First-principles data

1. W at the Σ5 (310)[001] symmetric tilt grain boundary in bcc Mo, one solute atom per 0.78 nm²: RPBE (remark: only its sign in r2SCAN was checked against measurements) Rice-Wang change in the work of separation per solute atom (negative if embrittling) (solute at its most stable site on either fracture surface) -0.02 eV